First-principles data

cubic diamond (C), copper on a lattice site (CuC), q = -1, 2 unpaired spins by PBEsol (partly with r2SCAN force constants) + T-matrix (remark: not checked against measurements; leaves out scattering by the defect's spin or reorientation; rough, as its spin state depends on the k-points) => phonon frequency at the scattering resonance 6.0 THz
wurtzite GaN (P63mc), interstitial H, charge +1 by HSE06 (partly with r2SCAN force constants) + T-matrix (remark: not checked against measurements; the defect's scattering is probably a little low; a weak resonance can come from the cell's size; rough, as an atom is too loosely held to be harmonic) => phonon frequency at the scattering resonance 2.6 THz